DFT results

| crystal | system | method | remark | structural relaxation energy of the q = -1 state from the atomic positions of the q = -2 state [eV] | Huang–Rhys factor S for relaxation in charge state -1 from the geometry of charge state -2 | effective vibrational energy ħΩ of the charge -1 state along the -1/-2 configuration coordinate [meV] | structural relaxation energy of the q = -2 state from the atomic positions of the q = -1 state [eV] | Huang–Rhys factor S for relaxation in charge state -2 from the geometry of charge state -1 | effective vibrational energy ħΩ of the charge -2 state along the -1/-2 configuration coordinate [meV] |
|---|---|---|---|---|---|---|---|---|---|
| 4H-SiC | complex formed by a Si vacancy and F at an interstitial site, on the quasi-cubic site of Si, net spin 2 μB at charge -1 and 1 μB at charge -2 | r2SCAN | the spin is unsure; such values missed their lab check | 0.32 | 6.5 | 39 | 0.32 | 5.7 | 46 |